DFT results

At the PBE+D3(BJ) level, AlGaN₂ (P4/mmm, tetragonal) (+1% uniaxial strain along [110]) (remark: without LO-TO splitting) shows a maximum zone-center phonon frequency (no LO-TO splitting) of 653 cm-1.